Calculated properties

[DFT (r2SCAN)] tetragonal CuMgLa2 (P4/mmm, #123): main component V_zz of the EFG tensor at La = 3.22 ×10²¹ V/m², EFG asymmetry parameter η at the La site = 0.00, magnitude of e²qQ/h at the La site = 16.0 MHz, La NQR frequency ν_NQR (highest line) = 3.43 MHz, main component V_zz of the EFG tensor at Mg = 0.13 ×10²¹ V/m², EFG asymmetry parameter η at the Mg site = 0.00
[r2SCAN+rVV10] monoclinic PbTlLiI4 (P21/m, #11): main component V_zz of the EFG tensor at Pb = 19.2 ×10²¹ V/m², EFG asymmetry parameter η at the Pb site = 0.34